At the r2SCAN+rVV10 level, AsSb2Te (space group R-3m) shows an energy of the lowest plasmon mode of 5.72 eV and a width of the hyperbolic frequency range of 0.00 eV.

At the r2SCAN level, AlAu2Zr3 (space group Fd-3m) shows an energy of the lowest plasmon mode of 15.11 eV.